HSE06 run on AgHf, film with its surfaces parallel to the (001) planes, about 13 Å thick, with Ti for the outermost Hf finished: DOS within ~0.2 eV of E_F = 0.279 states/eV per atom, spin polarisation of the electronic states near the Fermi level = -49.64 %, largest on-site spin moment = 1.381 Bohr magnetons
r2SCAN+SOC run on Ir2SiZr (0 0 1) surface (Cmcm, orthorhombic), 3.4 Å film finished: DOS within ~0.2 eV of E_F = 1.206 states/eV per atom
mBEEF run on CoSiSr (1 0 0) surface (P4/nmm, tetragonal), 5.8 Å film finished: DOS within ~0.2 eV of E_F = 0.720 states/eV per atom
HSE12s run on AlRuZr (P-62m, hexagonal) finished: DOS within ~0.2 eV of E_F = 0.613 states/eV per atom
PBEsol+D3(BJ) run on CaGa4 (1 0 0) surface (I4/mmm, tetragonal), 13.0 Å film finished: DOS within ~0.2 eV of E_F = 0.321 states/eV per atom
r2SCAN+D3(BJ) run on PdPtSe4 (C2/m, monoclinic) finished: DOS within ~0.2 eV of E_F = 0.298 states/eV per atom
HSE12s run on AlMgY (10-10) surface (P-62m, hexagonal), 19.0 Å film finished: DOS within ~0.2 eV of E_F = 0.476 states/eV per atom
r2SCAN run on Pd2Pt2Sn (1 0 0) surface (C2/m, monoclinic), 9.4 Å film finished: DOS within ~0.2 eV of E_F = 0.657 states/eV per atom
EV93 run on In2SSc2 (11-20) surface (R-3m, rhombohedral), 5.2 Å film finished: DOS within ~0.2 eV of E_F = 0.868 states/eV per atom
PBEsol run on CuMg2Ni (Fm-3m, cubic) finished: DOS within ~0.2 eV of E_F = 0.420 states/eV per atom, average electron speed at the Fermi level = 7.894 10⁵ m/s, Hill-averaged shear modulus G_H = 38.20 GPa, modulus of elasticity (Hill average) = 99.96 GPa, elastic tensor component C11 = 106.4 GPa, elastic tensor component C12 = 77.27 GPa
r2SCAN+SOC run on AsBi2Te (R-3m, rhombohedral) (remark: doubtful) finished: DOS within ~0.2 eV of E_F = 0.511 states/eV per atom, average electron speed at the Fermi level = 7.680 10⁵ m/s
PBEsol run on Al2CuMgPd2Y3 (1 1 0) surface (Amm2, orthorhombic), 5.7 Å film finished: DOS within ~0.2 eV of E_F = 0.720 states/eV per atom
r2SCAN run on CuMnPt3 (0 0 1) surface (Cmcm, orthorhombic), 3.9 Å film (remark: not the ground state) finished: DOS within ~0.2 eV of E_F = 0.763 states/eV per atom, spin polarisation of the electronic states near the Fermi level = 2.35 %, largest on-site spin moment = 4.389 Bohr magnetons
LDA run on Ca4Sr3Zn (P4/mmm, tetragonal) finished: DOS within ~0.2 eV of E_F = 1.117 states/eV per atom
PBEsol run on dimanganese arsenide, film with its surfaces parallel to the (110) planes, about 8 Å thick (remark: doubtful) finished: DOS within ~0.2 eV of E_F = 0.703 states/eV per atom, spin polarisation of the electronic states near the Fermi level = 42.46 %, largest on-site spin moment = 2.837 Bohr magnetons
SG4 run on IrPtZr4 (1 0 1) surface (P4/mcc, tetragonal), 4.2 Å film finished: DOS within ~0.2 eV of E_F = 1.262 states/eV per atom